{"compound": "Ni in place of Ru at the RuAl(110) / TiN(111) (Ti-terminated) coincidence interface", "system": "areal solute density 1/1.64 nm⁻², commensurate 13:21 surface cells, θ = 11.3°, ε(TiN) = 1.7%, -1.2%", "method": "r²SCAN", "remark": "not checked against measurements; an idealized interface, with no sites tried inside the TiN", "energy change on moving the solute from a substitutional site in bulk RuAl to the most stable segregation site [eV]": -0.02}
{"compound": "Σ5 (210)[001] symmetric tilt coincidence-site-lattice boundary in CsCl-type RuAl with Co occupying the Ru site", "system": "Ru substitutional site, 1.6 Å off the boundary plane, 1 solute/1.19 nm²", "method": "r²SCAN", "remark": "not checked against measurements", "bulk-to-segregation-site energy difference for the solute, substitutional in bulk RuAl as reference (negative = exothermic segregation) [eV]": -0.07}
{"compound": "substitutional Ti on Ru sites at the RuAl(110)/TaN(0001) interface (WC-type TaN, Ta-terminated)", "system": "areal solute density 1/1.51 nm⁻², commensurate 6:10 surface cells, θ = 24.7°, ε(TaN) = 1.6%, -0.5%", "method": "r²SCAN", "remark": "not checked against measurements; an idealized interface, with no sites tried inside the TaN", "energy change on moving the solute from a substitutional site in bulk RuAl to the most stable segregation site [eV]": 0.08}